compound & symmetry & functional & mean on-site force constant Φ_ii of Cr [N/m] & mean on-site force constant Φ_ii of Te [N/m] & mean on-site force constant Φ_ii of Br [N/m] & mean on-site force constant Φ_ii of Cl [N/m] \\
\hline
Cr2Te2BrCl & Pmm2 & r²SCAN+rVV10 & 140 & 115 & 74 & 71 \\